DFT results

Q: What does DFT-r2SCAN give for the (100) surface of SrCaTi2O6 in I-42m (8.2 Å film)?
A: The surface energy per unit area is 1.17 J m-2.

Q: What does DFT-PBEsol give for monoclinic HfZr2TiS6O2 in C2, No. 5?
A: The mean bond length at the O site for 3-fold coordination is 2.317 angstrom and the mean bond length at the S site for 3-fold coordination is 2.500 angstrom.